Computed values

compound & space group & system & functional & result \\
\hline
inverse spinel dizinc stannate & P4$_{1}$22, no. 91 & chlorine-on-oxygen substitution (ClO), Wyckoff position 8d at (0.01, 0.26, 0.76) & r2SCAN with HSE06 band edges & (+1/0) defect level above the top of the valence band 3.23 eV; (+1/0) defect level below the bottom of the conduction band 0.03 eV \\
LiAlSi2O6 & C2/c & Ti on Al's site & DD-RSH-CAM & (+1/0) defect level above the top of the valence band 4.50 eV; (+1/0) defect level below the bottom of the conduction band 5.47 eV; (0/−1) defect level above the top of the valence band 7.70 eV; (0/−1) defect level below the bottom of the conduction band 2.27 eV; (−1/−3) defect level above the top of the valence band 9.57 eV; (−1/−3) defect level below the bottom of the conduction band 0.40 eV \\